Computed values

| Formula | Space group | System | Functional | E_surf [J m-2] |
|---|---|---|---|---|
| SmIrSb | Pnma, No. 62 | (100)-oriented surface | r2SCAN+rVV10 | 1.42 |